First-principles data

[r²SCAN+rVV10] dinickel boride (No. 140), Ag_Ni, 1/16 substitution: average DOS within approximately ±0.4 eV of the Fermi level = 0.578 states/eV per atom
[r²SCAN+D3(BJ)-ATM] Ca5 Mg1 (No. 187): average DOS within approximately ±0.2 eV of the Fermi level = 1.127 states/eV per atom